[r²SCAN] FeCoP in Pnma: maximum phonon frequency = 480 1/cm, arithmetic mean of the phonon frequencies = 274 1/cm, Debye temperature from the mean lattice vibrational frequency = 526 K, maximum phonon gap = 43 1/cm, vibrational zero-point energy = 51.0 meV atom⁻¹, cV(298 K) = 0.439 kJ/(kg K)